Simulation summary

monoclinic La8NiCu2 in C2/m was studied in r²SCAN, where its elastic tensor component C44 equals 17.9 GPa, its elastic tensor component C55 equals 6.7 GPa, its elastic tensor component C66 equals 22.8 GPa, its elastic tensor component C15 equals 2.4 GPa, its elastic tensor component C25 equals 0.4 GPa and its elastic tensor component C35 equals -4.7 GPa.